First-principles data

## tetragonal TaMo2Ga in P4/mmm
RPA@r2SCAN results
formation energy: -0.1 eV per atom

## monoclinic Sn2Hg2STe2Se in Pm
r2SCAN results
remark: doubtful: it includes the strain energy of another functional's geometry
formation energy: -0.2 eV per atom

## rhombohedral Mg2CdZnSe4 in R3m
MS-PBEl results
formation energy: -0.9 eV per atom

## orthorhombic Fe6In5Pb in Immm
PBEsol results
formation energy: 0.1 eV per atom